PET-OMat-S (machine-learned potential) gives the rubidium zinc chloride Rb3ZnCl5 (space group I4/mcm) an average volume per atom of 33 Å^3/atom.